Compound & Space group & Theory & Remark & Result \\
\hline
NaAlTe$_{2}$ & I-42d & r2SCAN+rVV10 & - & hole mass (in the ab plane) 0.92 m_e; hole mass (along c) 0.38 m_e \\
BaLa$_{2}$H$_{8}$ & Immm & DFT (r2SCAN) & - & field gradient Vzz (Ba) -4.37 ×10²¹ V/m²; field gradient's asymmetry (Ba) 0.82; quadrupole coupling size (Ba) 24.9 MHz; highest NQR line (Ba) 13.8 MHz; field gradient Vzz (La) -5.73 ×10²¹ V/m²; field gradient's asymmetry (La) 0.09 \\
SrAg$_{2}$ZnSn & Imm2 & DFT (r2SCAN) & - & shear modulus 18.8 GPa; Young's modulus 50.8 GPa; Poisson ratio 0.36; density 6.91 g/cm³; hydrostatic bulk modulus 58.2 GPa; universal anisotropy index 0.92 \\
ScMnB$_{4}$ & P6/mmm & DFT (r2SCAN) & - & mean Bader charge (Sc) 1.53 e; mean Bader charge (Mn) 1.01 e; mean Bader charge (B) -0.63 e \\
TeSe$_{2}$ & R-3m & hybrid DFT (HSE06) & - & calculated least direct gap 0.43 eV; calculated band gap with spin-orbit coupling 0.26 eV; calculated least direct gap with spin-orbit coupling 0.26 eV \\
EuVSi$_{2}$O$_{7}$ & C2 & r2SCAN+U & - & plasma frequency 0.33 eV; rms Fermi velocity 0.56 ×10⁵ m/s; resistivity times mean free path 270 ×10⁻¹⁶ Ω m²; lowest plasma frequency 0.23 eV; highest plasma frequency 0.47 eV; resistivity times mean free path along best axis 142 ×10⁻¹⁶ Ω m² \\
La2Cu2O5 & C2/c & DFT (r2SCAN) & - & electron mass (along b) 4.1 m_e; electron mass (along a) 8.1 m_e \\
C$_{34}$H$_{26}$F$_{2}$N$_{10}$O$_{4}$Pd & P-1 & r2SCAN+rVV10 & - & field gradient Vzz (F) 27.5 ×10²¹ V/m²; field gradient's asymmetry (F) 0.19 \\
Y$_{8}$CP$_{3}$Se$_{4}$ & R-3m & DFT (r2SCAN) & - & field gradient Vzz (C) 0.18 ×10²¹ V/m²; field gradient's asymmetry (C) 0.00; field gradient Vzz (P) -0.41 ×10²¹ V/m²; field gradient's asymmetry (P) 0.71 \\
Ca$_{3}$Pt$_{2}$As$_{4}$ & C2/m & DFT (r2SCAN) & - & bulk modulus 77 GPa \\
Mg$_{8}$Ir$_{2}$In & C2/m & DFT (r2SCAN) & - & electrons per atom (filled shells, Ir 5d) 8.9; band centre from the Fermi level (filled shells, Ir 5d) -2.19 eV; electrons per atom (filled shells, In 5s) 1.7; band centre from the Fermi level (filled shells, In 5s) -5.48 eV; electrons per atom (filled shells, In 5p) 3.6; band centre from the Fermi level (filled shells, In 5p) -2.14 eV \\
K2PdTeSe & Imm2 & r2SCAN+rVV10 & - & electrons per atom (filled shells, K 3p) 6.0; band centre from the valence band top (filled shells, K 3p) -13.97 eV; electrons per atom (filled shells, Pd 4d) 9.2; band centre from the valence band top (filled shells, Pd 4d) -2.25 eV; electrons per atom (filled shells, Te 5s) 1.8; band centre from the valence band top (filled shells, Te 5s) -10.56 eV \\
PdIrTe3 & Cmc21 & DFT (r2SCAN) & metallic, and in good metals electrons carry most of the heat & bulk over shear modulus 2.85; longitudinal sound speed 4.00 km/s; transverse sound speed 1.96 km/s; mean sound speed 2.20 km/s; Debye temperature 229 K; minimum lattice thermal conductivity 0.54 W/(m K) \\
Sr4Sb6O19 & I23 & DFT (r2SCAN) & - & elastic constant (C11) 207 GPa; elastic constant (C12) 37.1 GPa; elastic constant (C44) 34.4 GPa \\
Hg$_{2}$TeSe & R3m & r2SCAN+rVV10 & - & elastic constant (C11) 68.8 GPa; elastic constant (C12) 38.1 GPa; elastic constant (C13) 34.3 GPa; elastic constant (C33) 73.2 GPa; elastic constant (C44) 10.1 GPa; elastic constant (C14) -6.3 GPa \\
Lu$_{4}$Hf$_{3}$O$_{12}$ & P-1 & DFT (r2SCAN) & - & bulk over shear modulus 2.10; longitudinal sound speed 5.49 km/s; transverse sound speed 2.96 km/s; mean sound speed 3.31 km/s; Debye temperature 423 K; minimum lattice thermal conductivity 1.2 W/(m K) \\